Within DFT (r2SCAN), the Mg-Pd-Bi compound MgPd2Bi (P4/mmm) is found to have a formation energy of -0.4 eV per atom.

Within DFT (r2SCAN), rubidium cadmium plutonium oxide (Rb2CdPuO6) (Fm-3m) is found to have a calculated band gap with spin-orbit coupling of 0.00 eV.

the Y-Cu-Al compound Y2CuAl3 (P63/mmc) was studied in DFT (r2SCAN), where its volume equals 19 Å³ per atom.

Within DFT (r2SCAN), lithium zinc fluoride (Li4ZnF7) (Cm) is found to have a volume of 10 Å³ per atom.

ScMgNiCu (F-43m) was studied in DFT (r2SCAN), where its volume equals 15 Å³ per atom.

Within DFT (r2SCAN), iron cobalt palladium nitride (Fe2CoPdN) (P4/mmm) is found to have a field gradient Vzz (Fe) of -4.91 ×10²¹ V/m², a field gradient's asymmetry (Fe) of 0.44, a field gradient Vzz (Co) of -3.86 ×10²¹ V/m², a field gradient's asymmetry (Co) of 0.00, a quadrupole coupling size (Co) of 39.2 MHz and a highest NQR line (Co) of 8.40 MHz.

Within DFT (r2SCAN), the Sc-Pd-Zn compound ScPdZn (I4mm) is found to have a mean Bader charge (Sc) of 1.56 e, a mean Bader charge (Pd) of -1.20 e and a mean Bader charge (Zn) of -0.36 e.

Tl5IF4 (C2/m) was studied in r²SCAN+rVV10, where its formation energy equals -1.6 eV per atom.